Calculated properties

formula, space group, method, polycrystalline longitudinal elastic wave velocity v_l [km s⁻¹], transverse acoustic velocity v_T in polycrystalline form [km s⁻¹], Debye temperature from elastic wave velocities [K]
CoNi3S4 (cobalt nickel sulfide), "P-43m, cubic", MACE-MPA-0 (machine-learned potential), 4.329, 2.289, 300.0
Sr4Ir4AlGaSi2, "I4mm, tetragonal", HSE, 3.559, 2.252, 257.4